Relaxed structures from a DFT study of these cases:
- the reaction GaCl3* + PEt3(g) → GaCl3(PEt3)* at a top Ga atom (originally bonded to 3 O) on bare β-Ga2O3(010)
- the reaction GaCl3(PEt3)* + 3 H* (on O) → Ga vacancy holding 3 H + GaCl3(PEt3)(g) at a top Ga atom (originally bonded to 3 O) on bare β-Ga2O3(010)
- the reaction Ga* + 3 HCl(g) + PEt3(g) → Ga vacancy holding 3 H + GaCl3(PEt3)(g) at a top Ga atom (originally bonded to 3 O) on bare β-Ga2O3(010)
- the etch reaction 1/2 Ga2O3(s) + 3 HCl(g) + PEt3(g) → GaCl3(PEt3)(g) + 1.5 H2O(g) of bulk Ga2O3 (C2/m)
- a top Ga atom (originally bonded to 3 O) carrying 3 Cl (the surface has 3 H on its O atoms) on bare β-Ga2O3(010)
- a top Ga atom (originally bonded to 3 O) carrying 3 Cl and 1 PEt3 (the surface has 3 H on its O atoms) on bare β-Ga2O3(010)

They can include metastable forms and reference structures, such as a clean host or a free molecule. Learned potentials proposed many of the starting structures, and made any amorphous part.

A slab (C6Cl3Ga48H18O72P), relaxed in r2SCAN+rVV10 with the first 40 atoms held:
148
Lattice="11.595 0 0 -2.9132 11.8541 0 0 0 27.5" pbc="T T F"
O 1.456 0.069 6.014
O 7.253 0.069 6.014
O 1.499 3.641 6.036
O 7.296 3.641 6.036
O 4.134 3.983 6
O 9.931 3.983 6
O -1.263 7.878 6
O 4.535 7.878 6
O 1.372 8.219 6.035
O 7.17 8.219 6.035
O 1.416 11.791 6.014
O 7.213 11.791 6.014
Ga 1.415 1.8 6.404
Ga 7.213 1.8 6.404
Ga -0.049 4.481 6.366
Ga 5.748 4.481 6.366
Ga 2.92 7.38 6.366
Ga 8.718 7.38 6.366
Ga 1.456 10.06 6.404
Ga 7.253 10.06 6.404
Ga 4.34 0.983 7.488
Ga 10.137 0.983 7.488
Ga 3.006 4.064 7.471
Ga 8.803 4.064 7.471
Ga -0.135 7.796 7.471
Ga 5.663 7.796 7.471
Ga -1.469 10.877 7.488
Ga 4.329 10.877 7.488
O 0.099 5.854 7.574
O 5.896 5.854 7.574
O 2.772 6.006 7.574
O 8.57 6.006 7.574
O 0.068 2.008 7.723
O 5.866 2.008 7.723
O 2.818 2.07 7.684
O 8.616 2.07 7.684
O 0.053 9.79 7.684
O 5.85 9.79 7.684
O 2.803 9.852 7.722
O 8.6 9.852 7.722
O 4.205 4.071 9.036
O 9.994 4.075 9.029
O -1.334 7.782 9.038
O 4.481 7.793 9.047
O 4.301 0.024 9.124
O 10.094 0.031 9.133
O 1.579 3.872 9.088
O 7.354 3.869 9.138
O 1.293 7.986 9.103
O -1.416 11.824 9.121
O 4.348 11.827 9.119
Ga 1.345 1.879 9.239
Ga 0.029 4.897 9.176
Ga 5.808 4.927 9.179
Ga 8.642 6.942 9.19
Ga 2.858 6.962 9.172
O 7.123 8.007 9.153
Ga 1.528 9.974 9.192
Ga 7.131 1.874 9.251
Ga 7.338 9.985 9.301
Ga 3.002 4.025 10.509
Ga 8.82 4.017 10.496
Ga -0.15 7.783 10.496
Ga 5.657 7.89 10.543
O 2.792 2.069 10.628
O 0.069 9.783 10.633
O 5.86 9.786 10.612
Ga 4.327 10.791 10.646
Ga 4.313 1.018 10.682
Ga 10.141 1.016 10.687
O 0.156 1.879 10.722
O 8.581 2.066 10.667
O 0.063 5.905 10.681
O 2.889 5.942 10.663
O 8.6 5.925 10.702
O 5.888 5.989 10.664
O 2.714 9.937 10.719
Ga -1.46 10.907 10.714
O 5.941 1.856 10.762
O 8.529 10.039 10.828
O 1.561 3.939 12.021
O 4.298 3.99 11.992
O 10.023 4.025 12.01
O -1.333 7.845 12.041
O 1.459 7.944 12.058
O 4.495 7.887 12.122
Ga 1.373 9.941 12.08
O 7.243 3.825 12.155
Ga 5.791 4.973 12.191
O 1.438 11.832 12.246
O 4.479 11.817 12.224
O 1.62 0.028 12.276
O 10.032 0.067 12.336
Ga 1.302 1.942 12.331
Ga 7.059 1.871 12.308
Ga 0.014 4.927 12.301
Ga 2.957 6.864 12.273
Ga 8.718 6.895 12.293
O 7.273 8.066 12.307
H 5.413 11.658 12.499
Ga 7.729 10.017 12.6
Ga 8.741 4.039 13.329
Ga 2.972 4.116 13.325
Ga 0.03 7.718 13.331
Ga 5.72 7.941 13.504
O 0.034 2.308 13.617
O 2.826 2.341 13.603
O 0.313 9.515 13.624
Ga 10.172 1.332 13.714
O 8.534 2.242 13.712
O 6.033 6.024 13.712
Ga 4.002 0.949 13.844
O 3.015 5.838 13.762
O 8.54 5.781 13.781
O -0.014 5.992 13.776
O 6.177 9.759 13.827
O 5.753 1.741 13.853
H 7.032 5.916 13.907
Ga -1.029 10.862 13.902
O 8.979 10.023 13.952
H 6.303 1.395 14.575
O 0.079 11.826 14.96
H 8.398 8.337 15.122
Cl 4.608 7.986 15.54
Ga 5.861 10.215 15.569
Cl 10.152 0.39 15.75
H 7.429 7.061 15.895
H 9.805 6.458 15.977
C 8.176 7.838 16.073
Cl 4.036 11.311 16.062
C 9.456 7.243 16.651
H -1.348 7.992 16.722
H -2.453 10.646 16.974
P 7.339 9.109 17.076
H 9.31 6.806 17.641
C 8.65 10.139 17.808
H 6.129 7.306 18.025
H -2.214 9.448 18.238
H 4.523 9.185 18.267
C 6.474 8.256 18.441
H 7.374 11.772 18.49
C 8.177 11.136 18.861
C 5.295 9.035 19.021
H -2.589 11.784 19.146
H 7.222 8.027 19.207
H 5.593 10.015 19.393
H 4.853 8.481 19.85
H 7.827 10.628 19.761

A slab (C6Cl3Ga48H18O72P), relaxed in r2SCAN+rVV10 with the first 40 atoms held:
148
Lattice="11.595 0 0 -2.9132 11.8541 0 0 0 27.5" pbc="T T F"
O 1.456 0.069 6.014
O 7.253 0.069 6.014
O 1.499 3.641 6.036
O 7.296 3.641 6.036
O 4.134 3.983 6
O 9.931 3.983 6
O -1.263 7.878 6
O 4.535 7.878 6
O 1.372 8.219 6.035
O 7.17 8.219 6.035
O 1.416 11.791 6.014
O 7.213 11.791 6.014
Ga 1.415 1.8 6.404
Ga 7.213 1.8 6.404
Ga -0.049 4.481 6.366
Ga 5.748 4.481 6.366
Ga 2.92 7.38 6.366
Ga 8.718 7.38 6.366
Ga 1.456 10.06 6.404
Ga 7.253 10.06 6.404
Ga 4.34 0.983 7.488
Ga 10.137 0.983 7.488
Ga 3.006 4.064 7.471
Ga 8.803 4.064 7.471
Ga -0.135 7.796 7.471
Ga 5.663 7.796 7.471
Ga -1.469 10.877 7.488
Ga 4.329 10.877 7.488
O 0.099 5.854 7.574
O 5.896 5.854 7.574
O 2.772 6.006 7.574
O 8.57 6.006 7.574
O 0.068 2.008 7.723
O 5.866 2.008 7.723
O 2.818 2.07 7.684
O 8.616 2.07 7.684
O 0.053 9.79 7.684
O 5.85 9.79 7.684
O 2.803 9.852 7.722
O 8.6 9.852 7.722
O 4.205 4.071 9.036
O 9.994 4.076 9.03
O -1.334 7.782 9.038
O 4.481 7.791 9.044
O 4.3 0.024 9.124
O 10.093 0.033 9.134
O 1.578 3.871 9.088
O 7.354 3.869 9.141
O 1.293 7.986 9.102
O -1.417 11.824 9.12
O 4.348 11.828 9.119
Ga 1.344 1.878 9.239
Ga 0.03 4.897 9.175
Ga 5.808 4.927 9.18
Ga 8.642 6.941 9.19
Ga 2.858 6.962 9.172
O 7.122 8.007 9.15
Ga 1.527 9.974 9.192
Ga 7.13 1.875 9.252
Ga 7.337 9.987 9.299
Ga 3.002 4.023 10.508
Ga 8.822 4.018 10.498
Ga -0.151 7.782 10.496
Ga 5.659 7.889 10.538
O 2.791 2.07 10.628
O 0.068 9.783 10.633
O 5.859 9.787 10.61
Ga 4.326 10.793 10.647
Ga 4.313 1.018 10.682
Ga 10.139 1.016 10.689
O 0.154 1.879 10.723
O 8.58 2.069 10.671
O 0.061 5.904 10.681
O 2.884 5.938 10.66
O 8.598 5.925 10.704
O 5.888 5.986 10.667
O 2.713 9.938 10.719
Ga -1.461 10.907 10.713
O 5.94 1.858 10.764
O 8.528 10.039 10.823
O 1.554 3.937 12.022
O 4.296 3.992 11.994
O 10.018 4.029 12.016
O -1.336 7.843 12.039
O 1.453 7.942 12.053
O 4.486 7.886 12.102
Ga 1.373 9.941 12.079
O 7.237 3.826 12.171
Ga 5.787 4.977 12.197
O 1.438 11.832 12.245
O 4.482 11.819 12.225
O 1.619 0.029 12.275
O 10.027 0.062 12.336
Ga 1.295 1.941 12.334
Ga 7.055 1.872 12.313
Ga 0.011 4.93 12.302
Ga 2.95 6.862 12.269
Ga 8.713 6.898 12.295
O 7.263 8.066 12.294
H 5.423 11.669 12.487
Ga 7.725 10.013 12.593
Ga 8.738 4.04 13.337
Ga 2.967 4.115 13.322
Ga 0.026 7.72 13.331
Ga 5.702 7.948 13.487
O 0.028 2.299 13.623
O 2.823 2.34 13.603
O 0.318 9.516 13.625
Ga 10.169 1.321 13.724
O 8.536 2.24 13.723
O 6.024 6.039 13.721
Ga 4 0.949 13.842
O 3.009 5.836 13.758
O 8.53 5.786 13.786
O -0.017 5.995 13.778
O 6.18 9.749 13.835
O 5.751 1.74 13.855
H 7.026 5.93 13.91
O 8.993 9.998 13.925
Ga -1.029 10.86 13.899
H 6.299 1.393 14.578
O 0.076 11.827 14.956
H 8.397 8.489 15.193
Cl 4.447 8.06 15.444
Ga 5.794 10.199 15.567
Cl 10.185 0.318 15.733
H 7.509 7.084 15.821
H 9.905 6.663 16.023
C 8.167 7.911 16.099
Cl 4.035 11.377 16.105
C 9.466 7.391 16.71
H -1.409 8.2 16.85
P 7.171 9.035 17.124
H 5.628 6.364 17.197
H 8.932 10.628 17.321
H 9.319 6.9 17.674
H 7.131 6.093 18.09
C 6.15 6.567 18.13
C 8.32 10.098 18.054
C 6.26 8.067 18.397
H 6.917 11.717 18.448
H 5.266 8.511 18.485
H 8.984 9.431 18.613
H 5.586 6.098 18.937
C 7.608 11.071 18.991
H 6.776 8.248 19.344
H 8.339 11.708 19.488
H 7.043 10.546 19.763

A slab (C6Cl3Ga48H18O72P), relaxed in r2SCAN+rVV10 with the first 40 atoms held:
148
Lattice="11.595 0 0 -2.9132 11.8541 0 0 0 27.5" pbc="T T F"
O 1.456 0.069 6.014
O 7.253 0.069 6.014
O 1.499 3.641 6.036
O 7.296 3.641 6.036
O 4.134 3.983 6
O 9.931 3.983 6
O -1.263 7.878 6
O 4.535 7.878 6
O 1.372 8.219 6.035
O 7.17 8.219 6.035
O 1.416 11.791 6.014
O 7.213 11.791 6.014
Ga 1.415 1.8 6.404
Ga 7.213 1.8 6.404
Ga -0.049 4.481 6.366
Ga 5.748 4.481 6.366
Ga 2.92 7.38 6.366
Ga 8.718 7.38 6.366
Ga 1.456 10.06 6.404
Ga 7.253 10.06 6.404
Ga 4.34 0.983 7.488
Ga 10.137 0.983 7.488
Ga 3.006 4.064 7.471
Ga 8.803 4.064 7.471
Ga -0.135 7.796 7.471
Ga 5.663 7.796 7.471
Ga -1.469 10.877 7.488
Ga 4.329 10.877 7.488
O 0.099 5.854 7.574
O 5.896 5.854 7.574
O 2.772 6.006 7.574
O 8.57 6.006 7.574
O 0.068 2.008 7.723
O 5.866 2.008 7.723
O 2.818 2.07 7.684
O 8.616 2.07 7.684
O 0.053 9.79 7.684
O 5.85 9.79 7.684
O 2.803 9.852 7.722
O 8.6 9.852 7.722
O 4.206 4.071 9.035
O 9.994 4.075 9.03
O -1.333 7.781 9.039
O 4.483 7.791 9.047
O 4.3 0.024 9.124
O 10.092 0.032 9.132
O 1.578 3.871 9.087
O 7.355 3.869 9.142
O 1.293 7.986 9.101
O -1.417 11.825 9.119
O 4.347 11.828 9.119
Ga 1.344 1.878 9.239
Ga 0.03 4.897 9.175
Ga 5.809 4.927 9.18
Ga 8.643 6.94 9.192
Ga 2.859 6.962 9.171
O 7.123 8.006 9.151
Ga 1.527 9.974 9.191
Ga 7.13 1.876 9.252
Ga 7.337 9.986 9.298
Ga 3.002 4.024 10.507
Ga 8.824 4.018 10.499
Ga -0.149 7.782 10.498
Ga 5.663 7.889 10.542
O 2.791 2.071 10.626
O 0.067 9.783 10.631
O 5.859 9.788 10.61
Ga 4.325 10.792 10.646
Ga 4.312 1.018 10.681
Ga 10.139 1.014 10.687
O 0.153 1.878 10.723
O 8.58 2.068 10.672
O 0.059 5.903 10.68
O 2.883 5.939 10.66
O 8.598 5.924 10.705
O 5.888 5.985 10.668
O 2.713 9.937 10.719
Ga -1.461 10.908 10.712
O 5.939 1.859 10.762
O 8.529 10.039 10.819
O 1.553 3.936 12.022
O 4.296 3.991 11.993
O 10.019 4.028 12.02
O -1.338 7.843 12.039
O 1.448 7.941 12.05
O 4.485 7.888 12.107
Ga 1.371 9.941 12.078
O 7.238 3.822 12.173
Ga 5.788 4.974 12.198
O 1.441 11.833 12.244
O 4.485 11.818 12.225
O 1.625 0.032 12.271
O 10.022 0.057 12.335
Ga 1.297 1.941 12.333
Ga 7.055 1.871 12.31
Ga 0.011 4.933 12.301
Ga 2.948 6.864 12.268
Ga 8.712 6.898 12.298
O 7.259 8.063 12.286
H 5.431 11.676 12.475
Ga 7.731 10.006 12.59
Ga 8.739 4.039 13.341
Ga 2.966 4.116 13.322
Ga 0.021 7.722 13.333
Ga 5.703 7.938 13.491
O 0.032 2.291 13.627
O 2.824 2.342 13.603
O 0.318 9.517 13.623
Ga 10.17 1.317 13.72
O 8.541 2.238 13.73
O 6.026 6.034 13.72
Ga 4.001 0.95 13.84
O 3.007 5.838 13.756
O 8.524 5.785 13.787
O -0.017 5.996 13.777
O 5.753 1.74 13.853
H 7.03 5.926 13.914
O 6.196 9.73 13.853
O 8.994 10.007 13.915
Ga -1.028 10.864 13.899
H 6.302 1.389 14.574
O 0.079 11.828 14.957
H 9.051 8.53 15.441
Cl 4.465 8.031 15.457
Ga 5.815 10.209 15.568
Cl 10.211 0.289 15.728
H 9.514 6.888 15.913
Cl 4.034 11.374 16.086
H 7.08 7.068 16.242
C 9.122 7.836 16.285
C 7.752 7.601 16.921
H -1.765 8.245 17.007
P 6.894 9.138 17.406
H 8.813 10.533 17.506
H 7.836 6.988 17.823
H 4.916 8.045 18.129
C 8.125 10.165 18.271
H 9.756 0.066 18.431
C 5.622 8.703 18.64
H 8.702 9.504 18.927
H 5.077 9.626 18.857
C 7.507 11.321 19.054
H 11.208 0.126 19.422
H 6.628 7.097 19.716
C 6.156 8.059 19.916
H 6.937 10.965 19.913
H 6.884 8.692 20.425
H 5.334 7.88 20.61

A slab (C6Cl3Ga48H18O72P), relaxed in r2SCAN+rVV10 with the first 40 atoms held:
148
Lattice="11.595 0 0 -2.9132 11.8541 0 0 0 27.5" pbc="T T F"
O 1.456 0.069 6.014
O 7.253 0.069 6.014
O 1.499 3.641 6.036
O 7.296 3.641 6.036
O 4.134 3.983 6
O 9.931 3.983 6
O -1.263 7.878 6
O 4.535 7.878 6
O 1.372 8.219 6.035
O 7.17 8.219 6.035
O 1.416 11.791 6.014
O 7.213 11.791 6.014
Ga 1.415 1.8 6.404
Ga 7.213 1.8 6.404
Ga -0.049 4.481 6.366
Ga 5.748 4.481 6.366
Ga 2.92 7.38 6.366
Ga 8.718 7.38 6.366
Ga 1.456 10.06 6.404
Ga 7.253 10.06 6.404
Ga 4.34 0.983 7.488
Ga 10.137 0.983 7.488
Ga 3.006 4.064 7.471
Ga 8.803 4.064 7.471
Ga -0.135 7.796 7.471
Ga 5.663 7.796 7.471
Ga -1.469 10.877 7.488
Ga 4.329 10.877 7.488
O 0.099 5.854 7.574
O 5.896 5.854 7.574
O 2.772 6.006 7.574
O 8.57 6.006 7.574
O 0.068 2.008 7.723
O 5.866 2.008 7.723
O 2.818 2.07 7.684
O 8.616 2.07 7.684
O 0.053 9.79 7.684
O 5.85 9.79 7.684
O 2.803 9.852 7.722
O 8.6 9.852 7.722
O 4.173 4.104 9.047
O 9.982 4.087 9.031
O -1.33 7.786 9.044
O 4.306 0.005 9.104
O 10.096 0.009 9.114
O 1.547 3.874 9.112
O 7.347 3.878 9.102
O 4.479 7.798 9.085
O 1.293 7.992 9.127
O -1.408 11.835 9.122
O 4.363 11.795 9.13
Ga 0.004 4.915 9.177
Ga 5.802 4.923 9.181
Ga 8.647 6.948 9.182
Ga 2.849 6.951 9.195
O 7.099 7.996 9.153
Ga 1.542 9.96 9.205
Ga 7.329 9.969 9.216
Ga 1.339 1.884 9.259
Ga 7.149 1.865 9.255
Ga 2.958 4.025 10.52
Ga 8.786 4.003 10.498
Ga -0.178 7.813 10.543
Ga 4.326 1.046 10.623
O 2.782 2.06 10.608
O 8.607 2.06 10.586
Ga 5.648 7.845 10.588
O 0.057 9.794 10.637
Ga 10.114 1.017 10.659
O 5.949 1.87 10.727
O 0.066 5.947 10.663
O 5.844 5.942 10.707
O 8.581 5.927 10.684
O 2.842 5.965 10.718
O 5.908 9.782 10.709
O 8.612 9.981 10.663
Ga 4.308 10.784 10.67
Ga -1.424 10.956 10.731
O 0.16 1.804 10.767
O 2.703 9.915 10.751
O 7.311 3.806 12.039
O 4.208 3.941 11.985
O 10.061 4.021 11.982
O 1.485 3.893 12.065
O -1.399 7.844 12.062
Ga 1.305 9.965 12.116
O 4.306 0.008 12.187
Ga 5.769 4.801 12.174
O 4.493 7.877 12.229
O 1.388 8.012 12.209
O 7.198 8.046 12.237
Ga 7.604 9.97 12.195
O 4.424 11.808 12.234
O 7.019 11.811 12.248
Ga 0.003 4.999 12.271
Ga 8.687 6.844 12.29
Ga 2.877 6.91 12.334
Ga 1.188 1.924 12.435
Ga 6.951 1.867 12.41
H 5.384 11.718 12.447
O -1.374 11.841 12.376
Ga 8.778 3.971 13.295
Ga 2.913 4.12 13.346
Ga 5.786 7.653 13.523
Ga -0.193 7.775 13.523
O 8.548 2.201 13.646
O 0.119 9.627 13.603
Ga 4.184 1.199 13.652
O 5.717 2.077 13.731
O 2.714 2.342 13.692
O 8.479 5.709 13.74
O 5.995 5.801 13.735
O 0.057 6.003 13.747
Ga 10.039 1.096 13.803
O -0.053 2.002 13.778
O 3.054 5.841 13.788
O 8.635 10.041 13.756
H 7.013 5.722 13.921
Ga -1.167 10.907 14.025
O 3.369 0.017 14.835
O 6.292 8.575 14.929
Ga 7.898 9.37 15.33
Cl 6.376 11.658 15.428
Cl -1.687 7.887 15.455
H 3.026 0.502 15.595
Cl -1.968 11.28 16.168
H 7.857 6.178 16.283
H 4.832 9.78 16.788
H 5.855 7.311 17.217
C 7.651 6.118 17.351
H 7.143 5.173 17.548
P 7.509 8.935 17.638
C 6.77 7.276 17.811
H 8.613 6.1 17.865
C 4.865 9.859 17.875
H -1.801 8.519 18.15
H 6.643 11.084 18.138
H 4.233 10.697 18.17
H 4.436 8.949 18.294
C 6.293 10.078 18.377
C 8.988 9.006 18.703
H -2.336 10.062 18.762
H 6.481 7.166 18.862
H 6.348 9.962 19.464
H 8.632 7.318 20.033
C 8.814 8.392 20.089
H 7.99 8.846 20.643
H -1.872 8.542 20.675

A molecule (C6Cl3GaH15P), relaxed in r2SCAN+rVV10:
26
C6Cl3GaH15P
Ga -2.424 0.257 -0.94
Cl -2.105 -0.15 -3.047
Cl -3.695 -1.188 0.063
Cl -2.946 2.32 -0.525
P -0.3 -0.06 0.063
C -0.177 0.886 1.613
C 1.185 0.846 2.299
C -0.006 -1.81 0.467
C -0.149 -2.73 -0.744
C 1.043 0.479 -1.04
C 0.96 1.966 -1.374
H -0.475 1.909 1.369
H -0.965 0.494 2.262
H 1.966 1.267 1.666
H 1.156 1.431 3.219
H 1.476 -0.171 2.565
H 0.985 -1.9 0.921
H -0.746 -2.068 1.23
H 0.007 -3.766 -0.443
H 0.582 -2.496 -1.519
H -1.144 -2.651 -1.182
H 2.001 0.218 -0.579
H 0.941 -0.119 -1.949
H 1.075 2.588 -0.486
H 1.75 2.235 -2.075
H 0.002 2.213 -1.835

A molecule (C6Cl3GaH15P), relaxed in r2SCAN+rVV10:
26
C6Cl3GaH15P
Ga -0.185 -0.912 -2.211
Cl -1.092 0.603 -3.47
Cl 1.853 -1.432 -2.768
Cl -1.487 -2.62 -1.933
P 0.21 0.119 -0.106
C -1.295 0.713 0.733
C -2.206 -0.406 1.234
C 1.118 -0.978 1.039
C 0.758 -2.459 0.953
C 1.302 1.571 -0.283
C 0.657 2.777 -0.959
H -0.981 1.367 1.553
H -1.819 1.337 0.004
H -1.726 -0.986 2.022
H -3.121 0.019 1.647
H -2.48 -1.087 0.428
H 2.175 -0.837 0.793
H 0.97 -0.581 2.049
H -0.302 -2.638 1.127
H 1.001 -2.859 -0.031
H 1.326 -3.019 1.697
H 1.657 1.823 0.722
H 2.166 1.219 -0.853
H -0.176 3.167 -0.374
H 0.286 2.524 -1.951
H 1.391 3.576 -1.062
